r2SCAN+rVV10 run on clean Pt(111), reaction SiCl4 → SiCl3* + Cl* (dissociative adsorption), A = 1.07 nm² per surface cell (remark: its electronic state is in doubt) finished: Bader charge of the reacting Si atom at the transition state = 2.52 e, Bader charge of the reacting Cl atom at the transition state = -0.49 e